Q: What does HSE06 give for an O atom in an interstitial position near the boundary between orthorhombic Hf0.5Zr0.5O2(100) and amorphous SiO2 (0.1 Å into the orthorhombic Hf0.5Zr0.5O2 from interface 1, bonded to 2 Hf + 1 Zr at charge +1, bonded to 1 Hf + 1 Si + 1 Zr at charge -2) (remark: one site in one model; the defect moves or rebonds away from this site; this method missed its lab check)?
A: The isotropic HFCC (17O) of the atom with the largest spin population, charge state -1 is -43.3 MHz.